{"formula": "LaSi2NbO8", "sg": "I-4m2", "case": "+2.4% biaxial strain in the (100) plane", "xc": "GGA-PBEsol", "lattice constant c [Å]": 6.130, "density [g/cm³]": 4.715, "mean distance to the nearest neighbour [Å]": 1.752, "shortest distance from Si to its first shell of neighbours [Å]": 1.650, "longest distance from Si to its first shell of neighbours [Å]": 1.681, "strain normal to the (100) plane [%]": -1.216}
{"formula": "Bi2Se", "sg": "P-3m1", "case": "under biaxial strain of -2.4% in the (10-10) plane", "xc": "GGA-PBEsol", "lattice constant c [Å]": 23.39, "density [g/cm³]": 9.155, "mean distance to the nearest neighbour [Å]": 2.984, "shortest distance from Se to its first shell of neighbours [Å]": 2.920, "longest distance from Se to its first shell of neighbours [Å]": 3.360, "strain normal to the (10-10) plane [%]": 4.966}